Relaxed structures from a DFT study of a Si vacancy near the interface of Hf0.5Zr0.5O2/SiO2 on Si(001)

They can include metastable forms and reference structures, such as a clean host or a free molecule. Learned potentials proposed many of the starting structures, and made any amorphous part.

A periodic cell (H4Hf17O130Si121Zr16, charge -3, net moment 1 μB), relaxed in r2SCAN:
288
Lattice="10.8885 0 0 0 10.8885 0 1.0861 -0.355 38.0228" pbc="T T T"
O 2.817 2.778 0.137
O 8.276 8.156 0.19
Si 3.995 3.903 0.316
Si 9.426 9.306 0.289
Si 1.563 1.775 0.449
Si 1.96 7.103 0.423
Si 7.163 7.016 0.527
Si 4.056 9.447 0.477
Si 7.465 1.845 0.62
Si 9.134 3.629 0.654
Si 0.186 8.186 1.595
Si 2.793 0.118 1.683
Si 8.446 0.057 1.745
Si 5.627 2.837 1.7
Si 8.256 5.437 1.848
Si 2.991 5.513 1.757
Si 5.591 8.238 1.778
Si 0.07 2.809 1.878
Si 1.496 9.568 3.041
Si 4.224 1.469 3.058
Si 1.516 4.208 3.11
Si 9.71 6.848 3.072
Si 6.99 9.622 3.087
Si 9.75 1.336 3.221
Si 6.872 4.162 3.22
Si 4.306 6.847 3.178
Si 5.59 0.083 4.423
Si 2.877 8.229 4.443
Si 0.221 -0.011 4.525
Si 8.31 2.75 4.474
Si 2.894 2.853 4.479
Si 0.165 5.533 4.481
Si 8.302 8.207 4.462
Si 5.593 5.524 4.62
Si 1.568 1.422 5.819
Si 6.935 1.429 5.828
Si 9.674 4.14 5.823
Si 1.528 6.862 5.829
Si 9.687 9.544 5.824
Si 4.273 9.588 5.809
Si 4.171 4.245 5.97
Si 6.913 6.921 5.959
Si 8.324 0.036 7.139
Si 2.908 0.042 7.171
Si 5.588 2.804 7.192
Si 11.066 2.763 7.159
Si 8.325 5.503 7.218
Si 11.07 8.21 7.172
Si 2.889 5.723 7.383
Si 5.428 8.212 7.367
Si 9.727 1.346 8.491
Si 4.308 1.374 8.545
Si 1.553 4.137 8.493
Si 1.768 9.334 8.484
Si 7.006 9.555 8.503
Si 6.886 4.2 8.576
Si 9.757 6.816 8.559
Si 3.638 7.471 9.2
Si 2.958 2.792 9.845
Si 11.158 10.764 9.765
Si 5.696 0.003 9.897
Si 8.324 2.728 9.861
Si 11.121 5.437 9.916
Si 5.442 5.649 9.907
Si 8.36 8.17 9.882
Si 1.608 1.301 11.039
Si 1.832 6.795 11.007
Si 4.382 9.275 10.98
Si 9.719 4.044 11.197
Si 7.012 6.768 11.24
Si 9.781 9.489 11.234
Si 7.06 1.324 11.285
Si 4.36 4.085 11.29
Si 3.028 -0.099 12.257
Si 11.111 2.588 12.41
Si 0.369 8.087 12.441
Si 8.379 5.408 12.575
Si 2.98 5.471 12.594
Si 5.728 8.173 12.612
Si 8.393 -0.086 12.672
Si 5.71 2.676 12.651
Si 1.565 3.984 13.702
Si 1.715 9.54 13.705
Si 4.292 1.198 13.822
Si 9.825 1.285 13.919
Si 9.825 6.782 13.86
Si 7.037 4.071 14.03
Si 4.299 6.885 14.019
Si 7.056 9.451 14.144
Si 2.667 2.431 15.015
Si 10.971 5.134 15.044
Si 0.601 0.122 15.131
Si 8.763 2.93 15.183
Si 3.33 8.731 15.203
Si 5.136 10.363 15.209
Si 5.903 5.75 15.287
Si 8.319 7.81 15.411
O 1.613 1.32 15.606
O 9.865 4.059 15.689
O 7.149 6.714 15.74
H 0.873 5.758 16.132
O 3.133 3.221 16.377
O 8.23 2.154 16.533
H 5.368 -0.038 16.602
O 11.247 10.198 16.552
O 5.162 5.427 16.717
O 2.553 8.633 16.695
O 8.981 8.052 16.921
Si 1.337 9.333 17.529
Si 2.651 3.322 17.915
O 6.555 3.589 17.886
Si 7.91 2.712 18.011
O 10.093 5.882 17.991
O 1.128 3.933 18.054
Si 5.356 4.652 18.104
Si 9.842 7.475 18.171
O 11.281 8.214 18.231
O 9.286 3.44 18.523
O 2.721 1.863 18.587
O 3.877 4.168 18.597
Si 10.568 4.462 18.626
O 1.993 10.233 18.715
O 7.453 1.53 18.995
O 5.937 5.574 19.309
Si 2.106 0.733 19.546
O 9.047 7.714 19.605
O 0.606 1.255 19.921
O 6.672 10.086 19.982
O 10.796 4.723 20.205
Si 7.552 0.55 20.262
O 9.152 0.254 20.412
Si 6.393 5.206 20.818
O 2.965 0.578 20.904
Si 10.401 1.025 21.061
O 7.851 4.572 21.08
Si 9.233 7.997 21.197
Hf 6.013 8.813 21.321
O 5.318 4.161 21.477
O 6.377 6.677 21.523
O 10.421 8.956 21.53
O 7.129 1.201 21.668
O 3.294 5.751 21.727
Zr 9.763 4.482 21.813
O 10.042 2.416 21.889
O 4.155 8.237 21.91
O 7.893 8.588 22.015
O 9.368 6.609 22.085
O 2.881 3.149 22.206
O 1.562 7.662 22.191
Si 3.932 4.359 22.255
O 11.008 0.279 22.37
Si 3.039 7.182 22.419
O 5.45 10.263 22.592
Hf 3.184 1.055 22.825
Zr 0.696 9.226 23.133
O 11.317 4.806 23.167
O 2.578 9.968 23.285
Zr 7.604 6.645 23.359
Hf 6.614 0.857 23.562
O 4.959 1.96 23.554
O 1.601 1.824 23.765
O 3.873 4.583 23.915
O 6.469 5.025 23.873
Hf 10.442 1.563 23.97
O 8.429 1.987 24.026
O 8.868 4.885 23.965
O 3.355 7.205 24.09
O 5.893 7.619 24.082
Hf 1.866 3.836 24.215
Zr 4.443 9.216 24.166
O 11.479 7.852 24.715
O 10.632 -0.232 24.796
Zr 10.441 6.031 24.783
O 8.733 7.477 24.83
O 6.272 10.158 24.922
O 3.751 0.328 25.02
Zr 7.5 3.616 25.076
Hf 5.052 5.947 25.054
O 10.985 3.104 25.288
O 1.405 5.505 25.497
O 6.594 1.694 25.57
Zr 4.497 2.189 25.758
O 2.661 3.075 25.971
O 5.599 4.072 26.037
Hf 2.154 7.356 26.075
O 3.723 8.78 26.081
O 6.703 6.327 26.381
O 3.764 6.072 26.58
O 8.634 9.767 26.594
O 9.798 6.029 26.668
Zr 6.806 -0.206 26.812
Hf 8.307 7.621 26.84
Hf 10.534 10.469 26.842
O 1.444 0.822 26.939
O 1.258 9.146 26.933
Zr 3.062 10.548 26.943
O 8.01 3.774 26.975
O 9.931 1.505 27.116
Hf 0.921 2.759 27.192
O 4.823 0.813 27.422
O 6.524 8.829 27.65
Zr 6.488 4.941 27.946
O 1.87 6.886 28.109
O 9.956 7.949 28.123
O 7.323 1.155 28.264
O 10.396 3.96 28.275
O 2.228 3.787 28.409
Hf 8.888 2.539 28.467
O 4.88 3.71 28.559
Zr 3.358 5.491 28.57
O 8.027 6.199 28.612
Hf 9.957 5.898 28.827
O 5.207 6.438 28.933
O 10.602 10.364 28.95
O 2.772 9.715 28.952
Zr 11.717 8.545 29.056
Zr 5.609 1.884 29.245
O 0.891 1.897 29.459
O 7.289 3.488 29.477
Hf 5.769 8.361 29.471
O 5.417 10.493 29.781
O 3.711 1.511 29.93
O 11.065 6.964 30.219
Hf 2.348 2.979 30.284
O 9.244 1.906 30.372
O 2.881 5.13 30.47
O 7.371 8.224 30.477
Hf 3.591 10.378 30.593
Zr 10.875 0.515 30.679
O 9.536 4.698 30.823
O 4.396 8.482 30.984
O 0.908 9.391 30.993
O 5.827 2.534 31.333
Zr 7.901 3.272 31.489
O 1.975 0.889 31.694
O 1.035 3.7 31.743
Si 10.564 4.526 32.047
Si 7.703 8.438 32.04
O 3.488 3.387 32.159
O 7.067 4.987 32.169
Hf 11.158 7.89 32.236
O 9.164 7.879 32.302
O 9.872 0.149 32.413
O 2.38 7.241 32.361
O 7.463 9.988 32.415
Si 4.827 2.627 32.616
Zr 2.5 5.199 32.572
O 7.78 1.739 32.74
O 11.212 5.837 32.723
O 3.214 9.868 32.794
O 6.497 7.636 32.874
Si 8.393 0.284 33.044
O 4.272 1.146 33.013
Hf 4.049 7.984 33.043
Si 2.757 0.508 33.089
O 4.726 5.983 33.056
O 9.75 3.626 33.165
Si 6.372 5.982 33.202
O 5.421 3.363 33.947
O 11.175 8.754 34.026
O 1.921 0.813 34.404
O 2.434 5.255 34.537
O 7.179 5.867 34.613
O 8.227 0.106 34.666
Si 9.968 3.476 34.827
O 3.406 7.671 34.909
O 11.492 2.914 35.162
O 8.767 2.55 35.344
O 9.242 7.502 35.337
O 3.463 2.587 35.416
O 9.625 4.951 35.379
Si 1.941 1.984 35.543
Si 5.089 2.851 35.482
Si 10.736 8.183 35.465
O 6.174 1.622 35.621
Si 8.473 6.097 35.588
Si 2.437 6.517 35.557
Si 7.785 1.292 35.677
O 11.809 7.026 35.822
O 5.41 3.859 36.72
O 10.785 9.264 36.703
O 1.849 1.298 37.003
O 2.861 5.962 37.02
O 7.848 6.033 37.08
O 8.127 0.851 37.177
H 10.678 3.685 37.33
H 5.782 9.658 37.277
O 4.036 7.979 38.008

A periodic cell (H4Hf17O130Si121Zr16, charge +2), relaxed in HSE06:
288
Lattice="10.8885 0 0 0 10.8885 0 1.0861 -0.355 38.0228" pbc="T T T"
O 3.022 8.303 0
O 2.869 2.737 0.226
Si 4.046 3.859 0.289
O 8.33 8.14 0.278
Si 9.481 9.282 0.26
Si 1.601 1.742 0.428
Si 2.023 7.071 0.364
Si 4.118 9.427 0.437
Si 7.226 6.98 0.504
Si 7.527 1.816 0.568
Si 9.196 3.597 0.628
Si 0.261 8.162 1.545
Si 2.839 0.081 1.649
Si 8.509 0.04 1.71
Si 5.695 2.797 1.668
Si 3.042 5.478 1.713
Si 5.647 8.207 1.737
Si 8.332 5.399 1.83
Si 0.114 2.778 1.87
Si 4.283 1.414 3.006
Si 9.829 6.807 3.018
Si 1.533 9.547 3.004
Si 7.05 9.586 3.026
Si 1.583 4.179 3.074
Si 4.354 6.819 3.115
Si 9.794 1.31 3.2
Si 6.941 4.115 3.172
Si 8.43 8.203 4.35
Si 5.669 0.046 4.373
Si 8.366 2.722 4.446
Si 2.933 2.784 4.413
Si 2.917 8.191 4.368
Si 0.268 -0.033 4.499
Si 0.259 5.492 4.475
Si 5.64 5.482 4.524
Si 4.243 9.579 5.738
Si 1.611 1.396 5.796
Si 6.992 1.377 5.783
Si 9.751 4.103 5.783
Si 7.09 6.81 5.777
Si 1.616 6.887 5.832
Si 9.741 9.516 5.793
Si 4.28 4.142 5.862
Si 5.851 8.398 6.945
Si 8.371 0.014 7.101
Si 0.226 2.748 7.137
Si 5.638 2.724 7.141
Si 2.949 0.043 7.17
Si 2.92 5.504 7.222
Si 8.411 5.456 7.173
Si 11.079 8.169 7.163
Si 4.31 1.39 8.533
Si 9.721 1.372 8.473
Si 1.566 4.128 8.538
Si 6.981 4.1 8.47
Si 9.749 6.811 8.545
Si 1.581 9.515 8.47
Si 7.047 9.574 8.554
Si 11.048 -0.035 9.84
Si 2.921 8.139 9.835
Si 5.672 0.033 9.88
Si 8.33 2.704 9.874
Si 2.938 2.768 9.854
Si 5.625 5.4 9.876
Si 11.071 5.432 9.904
Si 8.369 8.16 9.887
Si 1.543 1.36 11.078
Si 9.664 4.07 11.21
Si 1.586 6.787 11.211
Si 6.936 6.825 11.196
Si 4.363 9.47 11.159
Si 7.014 1.35 11.299
Si 4.278 4.098 11.283
Si 9.696 9.529 11.271
Si 2.933 0.029 12.375
Si 11.045 2.636 12.451
Si 8.288 5.428 12.567
Si 2.952 5.51 12.628
Si 11.101 8.165 12.572
Si 8.316 -0.053 12.707
Si 5.665 2.714 12.665
Si 5.665 8.167 12.651
Si 1.511 4.034 13.716
Si 1.653 9.581 13.75
Si 4.247 1.276 13.898
Si 9.765 1.306 13.937
Si 9.694 6.804 13.897
Si 6.977 4.106 14.042
Si 4.239 6.913 14.066
Si 6.992 9.469 14.164
Si 2.605 2.506 15.069
Si 10.9 5.174 15.056
Si 0.54 0.164 15.173
Si 8.698 2.943 15.206
Si 3.267 8.77 15.238
Si 5.084 10.395 15.233
Si 5.831 5.757 15.342
Si 8.239 7.836 15.475
O 1.54 1.382 15.565
O 9.81 4.074 15.628
O 7.059 6.75 15.725
H 0.781 5.835 16.128
O 3.043 3.302 16.4
O 8.155 2.173 16.523
H 5.364 -0.032 16.619
O 11.204 10.231 16.558
O 5.097 5.428 16.741
O 2.489 8.658 16.687
O 8.919 8.083 16.937
Si 1.286 9.364 17.562
O 6.473 3.572 17.845
Si 7.844 2.728 18.029
Si 2.571 3.376 17.962
O 1.057 3.995 18.045
O 10.035 5.918 17.974
Si 5.307 4.65 18.148
Si 9.787 7.502 18.212
O 11.226 8.24 18.21
O 9.218 3.489 18.461
O 2.635 1.895 18.562
O 3.816 4.198 18.617
Si 10.495 4.503 18.65
O 1.969 10.271 18.696
O 7.418 1.541 19
O 5.935 5.561 19.314
Si 2.055 0.766 19.556
O 9.012 7.756 19.624
O 11.438 1.252 19.916
O 6.633 10.108 19.995
O 10.716 4.742 20.211
Si 7.507 0.57 20.287
O 9.105 0.281 20.435
Si 6.38 5.219 20.844
O 2.934 0.61 20.884
Si 10.363 1.037 21.082
O 7.828 4.571 21.093
Si 9.206 8.016 21.23
Hf 5.993 8.832 21.346
O 5.287 4.187 21.477
O 6.37 6.699 21.517
O 10.399 8.959 21.564
O 7.07 1.229 21.679
O 3.265 5.781 21.716
O 10.023 2.43 21.903
Zr 9.723 4.488 21.853
O 4.149 8.258 21.922
O 7.87 8.606 22.04
O 9.327 6.613 22.082
O 2.867 3.169 22.207
Si 3.899 4.391 22.248
O 1.56 7.706 22.193
O 10.989 0.287 22.374
Si 3.027 7.207 22.421
O 5.414 10.29 22.626
Hf 3.146 1.065 22.812
Zr 0.692 9.241 23.147
O 11.287 4.808 23.179
O 2.58 9.991 23.305
Zr 7.59 6.67 23.372
Hf 6.583 0.878 23.581
O 4.89 1.953 23.616
O 1.583 1.839 23.745
O 3.847 4.619 23.9
O 6.472 5.05 23.869
Hf 10.433 1.567 23.985
O 8.409 2.007 24.039
O 8.86 4.898 23.962
O 3.35 7.229 24.091
O 5.881 7.64 24.088
Hf 1.849 3.846 24.219
Zr 4.435 9.225 24.177
O 11.472 7.849 24.71
O 10.635 -0.23 24.797
Zr 10.431 6.041 24.785
O 8.73 7.467 24.833
O 6.236 10.184 24.946
Hf 5.042 5.95 25.04
O 3.706 0.345 25.114
Zr 7.509 3.643 25.073
O 11.004 3.087 25.304
O 1.39 5.498 25.495
O 6.576 1.712 25.573
Zr 4.54 2.221 25.773
O 2.704 3.027 25.943
O 5.587 4.046 25.98
Hf 2.149 7.336 26.066
O 3.701 8.789 26.08
O 6.706 6.29 26.377
O 3.762 6.064 26.57
O 8.627 9.769 26.586
O 9.792 6.012 26.66
Zr 6.832 -0.239 26.818
Hf 8.308 7.597 26.843
Hf 10.536 10.46 26.841
O 1.466 0.798 26.931
O 1.27 9.137 26.933
O 7.987 3.764 26.973
Zr 3.024 10.489 26.969
O 9.944 1.488 27.123
Hf 0.929 2.736 27.208
O 4.707 0.909 27.398
O 6.536 8.813 27.631
Zr 6.5 4.942 27.95
O 1.89 6.884 28.108
O 9.967 7.93 28.106
O 7.273 1.157 28.237
O 10.391 3.935 28.27
O 2.25 3.775 28.394
Hf 8.875 2.522 28.457
O 4.915 3.673 28.513
Zr 3.354 5.489 28.556
O 8.028 6.185 28.607
Hf 9.961 5.879 28.817
O 5.206 6.415 28.916
O 2.772 9.711 28.947
O 10.618 10.343 28.936
Zr 11.713 8.529 29.048
Zr 5.607 1.899 29.262
O 0.917 1.878 29.453
O 7.296 3.476 29.485
Hf 5.789 8.341 29.464
O 5.402 10.464 29.697
O 3.745 1.509 29.977
O 11.066 6.952 30.204
O 9.248 1.878 30.348
Hf 2.363 2.97 30.281
O 2.904 5.107 30.451
O 7.39 8.225 30.473
Hf 3.611 10.365 30.585
Zr 10.887 0.497 30.657
O 9.554 4.66 30.843
O 4.433 8.485 30.984
O 0.913 9.372 30.968
O 5.858 2.506 31.34
Zr 7.925 3.253 31.48
O 1.979 0.863 31.696
O 1.074 3.699 31.742
Si 7.73 8.436 32.031
Si 10.597 4.508 32.052
O 3.519 3.393 32.151
O 7.103 4.948 32.2
Hf 11.175 7.871 32.208
O 9.19 7.883 32.304
O 9.898 0.128 32.383
O 2.418 7.225 32.35
O 7.48 9.982 32.412
Zr 2.528 5.197 32.541
Si 4.841 2.611 32.604
O 7.831 1.738 32.749
O 11.246 5.826 32.707
O 3.245 9.857 32.785
O 6.536 7.619 32.868
Si 8.427 0.271 33.018
O 4.273 1.146 33.023
Hf 4.087 7.972 33.026
Si 2.771 0.487 33.08
O 4.765 5.977 33.064
O 9.817 3.603 33.189
Si 6.409 5.971 33.2
O 5.438 3.331 33.949
O 11.22 8.71 34.026
O 1.952 0.791 34.412
O 2.45 5.243 34.516
O 8.28 0.085 34.649
O 7.218 5.866 34.624
Si 10.021 3.45 34.829
O 3.448 7.662 34.913
O 11.537 2.892 35.217
O 8.835 2.521 35.385
O 9.664 4.914 35.41
O 9.297 7.47 35.384
Si 1.98 1.954 35.538
O 3.508 2.541 35.477
Si 5.129 2.804 35.462
Si 2.481 6.502 35.517
Si 10.791 8.148 35.452
Si 7.839 1.266 35.645
O 6.229 1.599 35.634
Si 8.52 6.066 35.571
O 11.872 7.025 35.877
O 5.452 3.803 36.728
O 10.819 9.24 36.705
O 1.89 1.266 37.019
O 2.924 5.931 36.993
O 7.907 6.001 37.089
O 8.165 0.812 37.166
H 10.782 3.693 37.34
H 5.847 9.656 37.258

A periodic cell (H4Hf17O130Si121Zr16, charge +1, net moment 1 μB), relaxed in HSE06:
288
Lattice="10.8885 0 0 0 10.8885 0 1.0861 -0.355 38.0228" pbc="T T T"
O 2.875 2.742 0.201
Si 4.049 3.869 0.299
O 8.338 8.138 0.259
Si 9.486 9.286 0.275
Si 1.612 1.746 0.439
Si 2.03 7.083 0.382
Si 7.233 6.985 0.521
Si 4.126 9.429 0.459
Si 7.527 1.823 0.588
Si 9.196 3.602 0.646
Si 0.268 8.169 1.559
Si 8.505 0.04 1.721
Si 2.848 0.089 1.668
Si 5.693 2.812 1.675
Si 3.047 5.486 1.726
Si 8.34 5.409 1.849
Si 5.653 8.207 1.758
Si 0.122 2.784 1.877
Si 4.292 1.433 3.021
Si 9.835 6.821 3.036
Si 1.546 9.547 3.024
Si 7.053 9.591 3.046
Si 1.586 4.186 3.088
Si 4.358 6.82 3.141
Si 9.799 1.312 3.204
Si 6.937 4.128 3.187
Si 5.653 0.046 4.383
Si 8.366 2.725 4.448
Si 2.944 2.803 4.433
Si 2.935 8.202 4.406
Si 8.421 8.191 4.371
Si 0.271 -0.032 4.505
Si 0.271 5.507 4.491
Si 5.652 5.495 4.56
Si 1.618 1.396 5.797
Si 6.995 1.375 5.779
Si 9.751 4.109 5.781
Si 7.07 6.862 5.81
Si 9.74 9.519 5.794
Si 4.303 9.562 5.764
Si 4.271 4.168 5.897
Si 1.64 6.873 5.862
Si 8.374 0.016 7.108
Si 0.226 2.747 7.133
Si 5.634 2.719 7.135
Si 5.712 8.255 7.12
Si 2.962 0.027 7.151
Si 8.399 5.466 7.156
Si 11.076 8.162 7.157
Si 2.957 5.544 7.331
Si 4.31 1.378 8.528
Si 9.723 1.373 8.457
Si 1.557 4.118 8.528
Si 6.979 4.098 8.454
Si 9.741 6.806 8.541
Si 1.586 9.506 8.454
Si 7.044 9.568 8.501
Si 11.047 -0.045 9.825
Si 2.929 2.755 9.844
Si 5.592 5.397 9.843
Si 2.929 8.086 9.788
Si 5.683 0.012 9.858
Si 8.324 2.698 9.862
Si 11.062 5.42 9.896
Si 8.353 8.17 9.864
Si 1.539 1.346 11.069
Si 4.357 9.448 11.122
Si 9.655 4.062 11.201
Si 1.579 6.779 11.197
Si 6.922 6.819 11.163
Si 7.006 1.339 11.283
Si 4.271 4.087 11.267
Si 9.691 9.519 11.255
Si 2.933 0.005 12.352
Si 11.04 2.626 12.437
Si 8.271 5.425 12.543
Si 5.658 2.705 12.648
Si 2.945 5.5 12.614
Si 5.657 8.157 12.628
Si 11.096 8.156 12.556
Si 8.314 -0.06 12.69
Si 1.506 4.023 13.705
Si 1.649 9.571 13.739
Si 4.242 1.262 13.877
Si 9.76 1.299 13.926
Si 9.682 6.796 13.877
Si 6.97 4.099 14.024
Si 4.235 6.903 14.051
Si 6.987 9.459 14.143
Si 10.888 5.167 15.034
Si 2.603 2.492 15.052
Si 0.538 0.159 15.157
Si 8.693 2.941 15.187
Si 3.265 8.761 15.222
Si 5.081 10.385 15.214
Si 5.83 5.751 15.325
Si 8.233 7.828 15.457
O 1.539 1.373 15.568
O 9.802 4.07 15.629
O 7.054 6.743 15.732
H 0.764 5.83 16.111
O 3.046 3.286 16.39
O 8.149 2.178 16.515
H 5.359 -0.046 16.603
O 11.202 10.23 16.552
O 5.103 5.413 16.732
O 2.492 8.656 16.684
O 8.914 8.075 16.929
Si 1.286 9.361 17.546
Si 2.573 3.369 17.945
O 6.472 3.562 17.872
Si 7.848 2.723 18.018
O 1.059 3.989 18.043
O 10.034 5.917 17.982
Si 5.304 4.646 18.139
Si 9.786 7.503 18.197
O 11.224 8.239 18.206
O 9.22 3.483 18.465
O 2.634 1.893 18.564
O 3.814 4.193 18.611
Si 10.498 4.497 18.639
O 1.96 10.264 18.696
O 7.438 1.529 18.993
O 5.924 5.562 19.313
Si 2.05 0.761 19.545
O 9.017 7.759 19.621
O 11.434 1.25 19.916
O 6.634 10.108 19.999
O 10.718 4.731 20.207
Si 7.509 0.57 20.285
O 9.103 0.272 20.457
Si 6.376 5.217 20.836
O 2.926 0.608 20.881
Si 10.366 1.034 21.085
O 7.825 4.573 21.096
Si 9.207 8.013 21.224
Hf 5.994 8.827 21.34
O 5.286 4.185 21.48
O 6.365 6.695 21.517
O 10.395 8.958 21.577
O 7.062 1.235 21.674
O 3.265 5.782 21.719
Zr 9.725 4.487 21.842
O 10.024 2.427 21.909
O 4.149 8.259 21.927
O 7.869 8.598 22.037
O 9.329 6.61 22.079
O 2.864 3.171 22.208
Si 3.899 4.391 22.248
O 1.56 7.707 22.198
O 11 0.288 22.377
Si 3.027 7.208 22.424
O 5.421 10.284 22.625
Hf 3.14 1.065 22.802
O 11.286 4.807 23.18
Zr 0.693 9.242 23.151
O 2.583 9.992 23.307
Zr 7.59 6.664 23.366
Hf 6.583 0.879 23.575
O 4.886 1.948 23.611
O 1.585 1.84 23.749
O 3.847 4.617 23.901
O 6.472 5.047 23.87
Hf 10.434 1.569 23.985
O 8.409 2.004 24.039
O 8.859 4.898 23.964
O 3.351 7.229 24.093
O 5.883 7.637 24.09
Hf 1.848 3.847 24.22
Zr 4.438 9.225 24.177
O 11.471 7.851 24.714
O 10.635 -0.228 24.799
Zr 10.43 6.042 24.783
O 8.728 7.466 24.83
O 6.238 10.186 24.946
Hf 5.043 5.95 25.042
O 3.708 0.344 25.12
Zr 7.509 3.643 25.073
O 11.005 3.087 25.307
O 1.39 5.5 25.494
O 6.574 1.713 25.569
Zr 4.538 2.219 25.77
O 2.705 3.029 25.946
O 5.587 4.046 25.982
Hf 2.15 7.337 26.068
O 3.703 8.789 26.081
O 6.706 6.293 26.378
O 3.762 6.064 26.571
O 8.629 9.772 26.586
O 9.793 6.017 26.66
Zr 6.833 -0.234 26.817
Hf 8.31 7.599 26.841
Hf 10.538 10.461 26.845
O 1.469 0.799 26.932
O 1.273 9.139 26.936
O 7.989 3.768 26.972
Zr 3.027 10.489 26.973
O 9.946 1.489 27.127
Hf 0.933 2.737 27.214
O 4.71 0.912 27.399
O 6.535 8.82 27.632
Zr 6.503 4.945 27.952
O 1.894 6.888 28.11
O 9.968 7.934 28.105
O 7.275 1.162 28.236
O 10.393 3.94 28.269
O 2.252 3.78 28.395
Hf 8.878 2.526 28.46
O 4.918 3.68 28.518
Zr 3.358 5.492 28.562
O 8.031 6.19 28.606
Hf 9.964 5.883 28.821
O 5.21 6.421 28.917
O 10.621 10.346 28.938
O 2.776 9.716 28.953
Zr 11.714 8.532 29.054
Zr 5.61 1.904 29.268
O 0.921 1.883 29.45
O 7.301 3.483 29.485
Hf 5.789 8.348 29.467
O 5.408 10.475 29.701
O 3.746 1.515 29.974
O 11.07 6.955 30.201
O 9.254 1.883 30.346
Hf 2.365 2.976 30.285
O 2.907 5.11 30.452
O 7.39 8.231 30.474
Hf 3.616 10.373 30.592
Zr 10.89 0.502 30.662
O 9.559 4.667 30.84
O 4.436 8.493 30.983
O 0.911 9.375 30.971
O 5.858 2.517 31.338
Zr 7.928 3.262 31.488
O 1.98 0.868 31.694
O 1.074 3.703 31.742
Si 7.733 8.438 32.034
Si 10.599 4.513 32.053
O 3.52 3.397 32.152
O 7.105 4.956 32.2
Hf 11.179 7.878 32.223
O 2.422 7.229 32.349
O 9.194 7.884 32.295
O 9.899 0.136 32.383
O 7.487 9.984 32.413
Si 4.843 2.616 32.608
Zr 2.531 5.201 32.554
O 7.83 1.739 32.737
O 11.25 5.831 32.706
O 3.241 9.861 32.781
O 6.539 7.624 32.869
Si 8.428 0.276 33.025
O 4.276 1.144 33.005
Hf 4.088 7.976 33.036
Si 2.771 0.492 33.082
O 4.769 5.982 33.064
O 9.813 3.61 33.184
Si 6.414 5.976 33.209
O 5.44 3.333 33.949
O 11.214 8.72 34.029
O 1.953 0.796 34.41
O 2.46 5.253 34.518
O 7.22 5.871 34.627
O 8.278 0.096 34.651
Si 10.021 3.456 34.834
O 3.446 7.669 34.909
O 11.538 2.895 35.206
O 8.829 2.528 35.369
O 9.666 4.923 35.402
O 9.295 7.477 35.374
Si 1.982 1.958 35.547
O 3.508 2.548 35.458
Si 5.13 2.813 35.471
Si 2.482 6.509 35.531
Si 10.787 8.157 35.462
O 6.229 1.604 35.629
Si 8.521 6.074 35.585
Si 7.838 1.274 35.658
O 11.868 7.024 35.859
O 5.451 3.815 36.726
O 10.826 9.243 36.71
O 1.899 1.269 37.019
O 2.926 5.947 36.999
O 7.912 6.006 37.096
O 8.172 0.828 37.17
H 10.763 3.687 37.346
H 5.857 9.659 37.279
O 4.116 7.956 38.019
